DFT results

Ga2PdMg8 (C2/m) by r2SCAN meta-GGA -> elastic constant (C11) 89.6 GPa, elastic constant (C12) 24.0 GPa, elastic constant (C13) 28.1 GPa, elastic constant (C22) 101 GPa, elastic constant (C23) 36.8 GPa, elastic constant (C33) 95.2 GPa